r²SCAN gives a neutral oxygen vacancy defect (Vac_{O}) in Ba₂Nb₁₅O₃₂ (No. 148) (O-rich limit) a defect formation enthalpy ΔH_f of 5.07 eV. r²SCAN predicts that a neutral aluminum vacancy defect (Vac_{Al}) in CaAu₆Al₄ (No. 187) (Al-rich limit) has a defect formation enthalpy ΔH_f of 1.18 eV. r2SCAN+rVV10 predicts that a neutral tellurium vacancy defect (Vac_{Te}) in Ag₂HgSnTe₄ (No. 82) (Te-rich limit) has a defect formation enthalpy ΔH_f of 1.43 eV. r2SCAN+U gives a neutral Mo vacancy in double perovskite Ba2MnMoO6 (Fm-3m) (Mo-rich) a defect formation enthalpy ΔH_f of 5.93 eV. r²SCAN gives a neutral Zn vacancy in CaAu10Zn2 (Fmmm) (Zn-rich) a defect formation enthalpy ΔH_f of 0.93 eV. HSE06+D3 gives a neutral sulfur vacancy defect (Vac_{S}) in BiGaS₃ (No. 40) (S-rich limit) a defect formation enthalpy ΔH_f of 2.21 eV. r²SCAN gives a neutral O vacancy in CuMg2IrO6 (P21/c) (O-rich) a defect formation enthalpy ΔH_f of 2.34 eV. r²SCAN gives a neutral N vacancy in δ′-Ti2N (I41/amd) (N-rich) a defect formation enthalpy ΔH_f of 4.86 eV. r²SCAN gives a neutral O vacancy in Cd2SiO4 (Pnma) (O-rich) a defect formation enthalpy ΔH_f of 4.77 eV. r²SCAN predicts that a neutral nitrogen vacancy defect (Vac_{N}) in Zr₄CuC₂N (No. 166) (N-rich limit) has a defect formation enthalpy ΔH_f of 3.24 eV. r²SCAN predicts that a neutral carbon vacancy defect (Vac_{C}) in Th₂Mo₂C₃ (No. 12) (C-rich limit) has a defect formation enthalpy ΔH_f of 1.92 eV. r2SCAN+rVV10 predicts that a neutral zinc vacancy defect (Vac_{Zn}) in CdZn₂S₃ (No. 9) (Zn-rich limit) has a defect formation enthalpy ΔH_f of 4.48 eV.